Computed values

interstitial hydrogen in amorphous gallium zinc oxide (Ga:Zn = 1:5), charge state -1, H bonded to two Zn atoms (1.65 and 1.80 Å), closest O 2.51 Å away from H
functional: r²SCAN
remark: a learned potential made the glass; this method's wavenumbers just missed their lab check
highest harmonic vibrational frequency of H: 1511 1/cm
Bader net charge on hydrogen: -0.41 e

hydrogen interstitial in a-InGaZnO4, charge state -1, H bonded to Ga (1.70 Å) and Zn (1.79 Å), closest O 2.60 Å away from H
functional: r²SCAN
remark: a learned potential made the glass; this method's wavenumbers just missed their lab check
highest harmonic vibrational frequency of H: 1500 1/cm
Bader net charge on hydrogen: -0.47 e

one H substituting for O in amorphous In-Ga-Zn oxide (In:Ga:Zn = 2:3:1), charge state -1, H bonded to Zn (1.70 Å) and In (1.91 Å), closest O 2.44 Å away from H
functional: r²SCAN
remark: a learned potential made the glass; this method's wavenumbers just missed their lab check
highest harmonic vibrational frequency of H: 1302 1/cm
Bader net charge on hydrogen: -0.43 e

interstitial hydrogen in amorphous indium gallium oxide (In:Ga = 2:1), charge q = -1, H threefold coordinated to In at 1.85, 2.05 and 2.13 Å, with its closest O 2.39 Å away
functional: r²SCAN
remark: a learned potential made the glass; this method's wavenumbers just missed their lab check
highest harmonic vibrational frequency of H: 1470 1/cm
Bader net charge on hydrogen: -0.47 e

V_O filled by one H in amorphous Ga-Zn-O, Ga:Zn = 1:2, charge state +1, H bonded to Ga (1.68 Å) and Zn (1.94 Å), closest O 2.84 Å away from H
functional: r²SCAN
remark: a learned potential made the glass; this method's wavenumbers just missed their lab check
highest harmonic vibrational frequency of H: 1463 1/cm
Bader net charge on hydrogen: -0.47 e

H interstitial in amorphous In-Ga-Zn-O (In:Ga:Zn = 1:1:2), charge state -1, H bonded to Zn (1.68 Å) and In (2.05 Å), closest O 2.50 Å away from H
functional: r²SCAN
remark: a learned potential made the glass; this method's wavenumbers just missed their lab check
highest harmonic vibrational frequency of H: 1463 1/cm
Bader net charge on hydrogen: -0.48 e

H interstitial in amorphous In-Ga-Zn-O (In:Ga:Zn = 10:1:1), charge state -1, H bonded to two In atoms (1.78 and 1.98 Å), closest O 2.61 Å away from H
functional: r²SCAN
remark: a learned potential made the glass; this method's wavenumbers just missed their lab check
highest harmonic vibrational frequency of H: 1693 1/cm
Bader net charge on hydrogen: -0.43 e

an O vacancy holding one H in amorphous In-Ga-Zn oxide (In:Ga:Zn = 5:1:3), charge -1, with H bonded to Zn at 1.66 Å, In at 2.07 Å, and 2.56 Å from the nearest O
functional: r²SCAN
remark: a learned potential made the glass; this method's wavenumbers just missed their lab check
highest harmonic vibrational frequency of H: 1471 1/cm
Bader net charge on hydrogen: -0.49 e